## C4H11NO2 (P21/c), at 3 GPa
r2SCAN+D3(BJ) results
remark: without LO-TO splitting
highest zone-center phonon: 3513 cm-1

## GaZnAgPd (F4̄3m)
PET-OMat-S (machine-learned potential) results
remark: without LO-TO splitting
highest zone-center phonon: 150 cm-1

## W₅Ti₃ (Im3̄m)
DFT (PBEsol) results
remark: without LO-TO splitting
highest zone-center phonon: 288 cm-1

## Al₅P₂AsSb₂ (I4̄m2)
DFT (PBEsol) results
remark: without LO-TO splitting
highest zone-center phonon: 413 cm-1

## Ga₆BN₂As₅ (Cm)
PET-OMat-S (machine-learned potential) results
remark: without LO-TO splitting
highest zone-center phonon: 885 cm-1

## C₂H₁₂Ga₂N₂ (P2₁/c)
rVV10 results
remark: without LO-TO splitting
highest zone-center phonon: 3320 cm-1

## Al₂WZr₂ (P4/mbm)
HSE12s results
remark: without LO-TO splitting
highest zone-center phonon: 454 cm-1

## In₄Ni₃Pt₂ (P3m1)
MACE-MPA-0 (machine-learned potential) results
remark: without LO-TO splitting
highest zone-center phonon: 247 cm-1

## NbWZrC₃ (P3m1)
MACE-MPA-0 (machine-learned potential) results
remark: without LO-TO splitting
highest zone-center phonon: 588 cm-1

## HfBaN₂O₈ (P3̄m1)
DFT (PBEsol) results
remark: without LO-TO splitting
highest zone-center phonon: 1093 cm-1

## AlB2-type CrB2 (P6/mmm)
MACE-MPA-0 (machine-learned potential) results
remark: without LO-TO splitting
highest zone-center phonon: 917 cm-1

## Cu₂MoHf₅ (I4/mmm)
MACE-MPA-0 (machine-learned potential) results
remark: without LO-TO splitting
highest zone-center phonon: 136 cm-1